First-principles data

With DFT-PBEsol, we obtain for HfZr2SiO8 (C2/m, No. 12) a smallest first-neighbour distance of oxygen of 1.820 angstrom and a maximum first-shell bond length around oxygen of 2.114 angstrom. With DFT-r2SCAN, we obtain for Ag3Bi (P-6m2, No. 187) (remark: doubtful: it includes the strain energy of another functional's geometry) a relative energy vs. the Pm-3m polymorph of 107.9 meV atom⁻¹. Calculations on Sr2BiTaO6 (Amm2, No. 38) (+1% (010) biaxial strain) with DFT-PBEsol yield a maximum first-shell bond length around bismuth of 2.370 angstrom and a strain component in the direction normal to (010) of -0.882 %. Calculations on PdBrI (R3m, No. 160) with DFT-PBE (remark: doubtful: it includes the strain energy of another functional's geometry) yield an E_form of -0.23 eV atom⁻¹.